Crystal & Symmetry & Theory & Computed energy band gap [eV] \\
\hline
NiPd3 & P63/mmc, No. 194 & r2SCAN & 0.0 \\
Cl2F4PbRb2 & I4/mmm, No. 139 & r2SCAN+rVV10 & 3.4 \\